Computed values

HSE06+SOC run on ordered CdSnSb0.5P1.5 in No. 5 finished: σ/τ in the direction of maximum conductivity at zero doping and T = 600 K = 0.0014 ×10¹⁸ per Ω m s, σ/τ in the direction of maximum conductivity at zero doping and T = 900 K = 0.036 ×10¹⁸ per Ω m s, intrinsic conductivity per relaxation time σ/τ at 600 K along the second most conductive axis = 0.0013 ×10¹⁸ per Ω m s, intrinsic conductivity per relaxation time σ/τ at 900 K along the second most conductive axis = 0.033 ×10¹⁸ per Ω m s, smallest eigenvalue of the σ/τ tensor at zero doping and 600 K = 0.0012 ×10¹⁸ per Ω m s, smallest eigenvalue of the σ/τ tensor at zero doping and 900 K = 0.029 ×10¹⁸ per Ω m s
HSE06+SOC run on Sb2AsS2 in No. 12 finished: intrinsic σ/τ at 300 K = 1.5e-05 ×10¹⁸ per Ω m s, intrinsic σ/τ at 600 K = 0.012 ×10¹⁸ per Ω m s, intrinsic σ/τ at 900 K = 0.14 ×10¹⁸ per Ω m s
r²SCAN+SOC run on Mg6Bi2PN in No. 225 (remark: The undoped crystal's own electrons and holes change the coefficient by 10 μV/K or more up to 10¹⁸ per cm³ at 600 K and up to 10¹⁹ at 900 K, and the second set's often at heavier doping and lower temperature too. Those values hang on the gap, and on giving electrons and holes the same relaxation time. r2SCAN usually makes a gap too narrow. HSE06 gives these bands a gap of 0.61 eV) finished: intrinsic σ/τ at 300 K = 1.9e-05 ×10¹⁸ per Ω m s, intrinsic σ/τ at 600 K = 0.016 ×10¹⁸ per Ω m s, intrinsic σ/τ at 900 K = 0.21 ×10¹⁸ per Ω m s
r²SCAN+SOC run on Ag2CdGeTe3Se in No. 8 (remark: The undoped crystal's own electrons and holes change the coefficient by 10 μV/K or more up to 10¹⁸ per cm³ at 300 K, up to 10¹⁹ at 600 K and up to 10²⁰ at 900 K, and the second set's often at heavier doping and lower temperature too. Those values, of which some even have their sign reversed, hang on the gap, and on giving electrons and holes the same relaxation time. r2SCAN usually makes a gap too narrow. HSE06 gives these bands a gap of 0.50 eV) finished: σ/τ in the direction of maximum conductivity at zero doping and T = 300 K = 0.063 ×10¹⁸ per Ω m s, σ/τ in the direction of maximum conductivity at zero doping and T = 600 K = 0.64 ×10¹⁸ per Ω m s, σ/τ in the direction of maximum conductivity at zero doping and T = 900 K = 2.1 ×10¹⁸ per Ω m s, intrinsic conductivity per relaxation time σ/τ at 300 K along the second most conductive axis = 0.037 ×10¹⁸ per Ω m s, intrinsic conductivity per relaxation time σ/τ at 600 K along the second most conductive axis = 0.44 ×10¹⁸ per Ω m s, intrinsic conductivity per relaxation time σ/τ at 900 K along the second most conductive axis = 1.4 ×10¹⁸ per Ω m s
HSE06+SOC run on YAlC in No. 63 finished: undoped electrical conductivity over relaxation time along the c axis at 300 K = 260 ×10¹⁸ per Ω m s, undoped electrical conductivity over relaxation time along the c axis at 600 K = 260 ×10¹⁸ per Ω m s, undoped electrical conductivity over relaxation time along the c axis at 900 K = 270 ×10¹⁸ per Ω m s
r²SCAN+SOC run on P-copper tungsten sulfide finished: intrinsic a-axis conductivity per unit relaxation time (σa/τ) at T = 900 K = 0.0016 ×10¹⁸ per Ω m s, undoped electrical conductivity over relaxation time along the c axis at 900 K = 0.0017 ×10¹⁸ per Ω m s
r²SCAN+SOC run on SrIr2Ge2 in No. 139 (remark: The undoped crystal's own electrons and holes change the coefficient by 10 μV/K or more up to 10²¹ per cm³ at 300 K, up to 10²¹ at 600 K and up to 10²¹ at 900 K, and the second set's often at heavier doping and lower temperature too. Those values, of which some even have their sign reversed, hang on the overlap, and on giving electrons and holes the same relaxation time. HSE06 gives these bands no gap) finished: intrinsic a-axis conductivity per unit relaxation time (σa/τ) at T = 300 K = 240 ×10¹⁸ per Ω m s, intrinsic a-axis conductivity per unit relaxation time (σa/τ) at T = 600 K = 230 ×10¹⁸ per Ω m s, intrinsic a-axis conductivity per unit relaxation time (σa/τ) at T = 900 K = 230 ×10¹⁸ per Ω m s, undoped electrical conductivity over relaxation time along the c axis at 300 K = 460 ×10¹⁸ per Ω m s, undoped electrical conductivity over relaxation time along the c axis at 600 K = 460 ×10¹⁸ per Ω m s, undoped electrical conductivity over relaxation time along the c axis at 900 K = 460 ×10¹⁸ per Ω m s
HSE06+SOC run on Y2S3 in Pnma finished: intrinsic σ/τ at 900 K = 0.00062 ×10¹⁸ per Ω m s
r²SCAN+SOC run on Ba2Cu2O5 in Pna21 (remark: The undoped crystal's own electrons and holes change the coefficient by 10 μV/K or more up to 10¹⁹ per cm³ at 900 K, and the second set's often at heavier doping and lower temperature too. Those values, of which some even have their sign reversed, hang on the gap, and on giving electrons and holes the same relaxation time. r2SCAN usually makes a gap too narrow. HSE06 gives these bands a gap of 2.54 eV; The holes are so heavy that they may hop rather than move in bands, which the calculation assumes) finished: intrinsic σ/τ at 900 K = 0.0033 ×10¹⁸ per Ω m s
HSE06+SOC run on Bi4MgO8 in No. 2 finished: intrinsic σ/τ at 900 K = 0.00036 ×10¹⁸ per Ω m s
r²SCAN+SOC run on DyH3 in P-3c1 (remark: The undoped crystal's own electrons and holes change the coefficient by 10 μV/K or more up to 10¹⁹ per cm³ at 300 K, up to 10¹⁹ at 600 K and up to 10²⁰ at 900 K, and the second set's often at heavier doping and lower temperature too. Those values hang on the gap, and on giving electrons and holes the same relaxation time. r2SCAN can close a real gap. In the DFT code and without spin-orbit coupling, HSE06 gives these bands a gap of 0.22 eV) finished: intrinsic σ/τ at 300 K = 1.3 ×10¹⁸ per Ω m s, intrinsic σ/τ at 600 K = 2.7 ×10¹⁸ per Ω m s, intrinsic σ/τ at 900 K = 4.4 ×10¹⁸ per Ω m s
r²SCAN+SOC run on Ag2GeTe3 in No. 36 (remark: The undoped crystal's own electrons and holes change the coefficient by 10 μV/K or more up to 10¹⁸ per cm³ at 300 K, up to 10¹⁹ at 600 K and up to 10²⁰ at 900 K, and the second set's often at heavier doping and lower temperature too. Those values, of which some even have their sign reversed, hang on the gap, and on giving electrons and holes the same relaxation time. r2SCAN usually makes a gap too narrow. HSE06 gives these bands a gap of 0.44 eV) finished: intrinsic σ/τ at 300 K = 0.069 ×10¹⁸ per Ω m s, intrinsic σ/τ at 600 K = 0.59 ×10¹⁸ per Ω m s, intrinsic σ/τ at 900 K = 1.9 ×10¹⁸ per Ω m s
HSE06+SOC run on TlAlSe2 in I4/mcm finished: intrinsic a-axis conductivity per unit relaxation time (σa/τ) at T = 600 K = 0.0021 ×10¹⁸ per Ω m s, intrinsic a-axis conductivity per unit relaxation time (σa/τ) at T = 900 K = 0.046 ×10¹⁸ per Ω m s, undoped electrical conductivity over relaxation time along the c axis at 600 K = 0.0027 ×10¹⁸ per Ω m s, undoped electrical conductivity over relaxation time along the c axis at 900 K = 0.065 ×10¹⁸ per Ω m s
r²SCAN+SOC run on Sr2CaAs2 in No. 72 finished: intrinsic a-axis conductivity per unit relaxation time (σa/τ) at T = 900 K = 0.00038 ×10¹⁸ per Ω m s, conductivity-to-relaxation-time ratio (undoped, b direction, 900 K) = 0.00075 ×10¹⁸ per Ω m s, undoped electrical conductivity over relaxation time along the c axis at 900 K = 0.00065 ×10¹⁸ per Ω m s
r²SCAN+SOC run on AgZn2GaSe4 in No. 121 finished: intrinsic σ/τ at 900 K = 0.0037 ×10¹⁸ per Ω m s
r²SCAN+SOC run on SbSe in No. 44 (remark: The undoped crystal's own electrons and holes change the coefficient by 10 μV/K or more up to 10²⁰ per cm³ at 300 K, up to 10²⁰ at 600 K and up to 10²⁰ at 900 K, and the second set's often at heavier doping and lower temperature too. Those values, of which some even have their sign reversed, hang on the overlap, and on giving electrons and holes the same relaxation time. r2SCAN can close a real gap. HSE06 gives these bands a gap of 0.02 eV) finished: intrinsic σ/τ at 300 K = 4.1 ×10¹⁸ per Ω m s, intrinsic σ/τ at 600 K = 10 ×10¹⁸ per Ω m s, intrinsic σ/τ at 900 K = 20 ×10¹⁸ per Ω m s